formula & case & theory & remark & formation energy at the electrode's Fermi level (against O2 molecules) [eV] & scavenging energy to move this site's O into the electrode (negative if favourable) (on an inner site of the electrode's N, which is pushed towards the interface or into it) [eV] & energy to move this site's O to the nearer interface (negative if favourable) [eV] \\
\hline
V_O defect in a stack of a-HfO$_2$ sandwiched between TiN(001) electrodes, with added O at an areal density of 5.2 nm⁻² & within the amorphous HfO$_2$ layer, d = 6.1 Å from the electrode's outermost plane, interface 1, 3 Hf neighbours, 8.6×10¹³ cm^-2 & r2SCAN & one site in one model; includes a wider rearrangement of the stack; a lone defect's would differ; not checked against measurements & 3.56 & 4.05 & 1.72 \\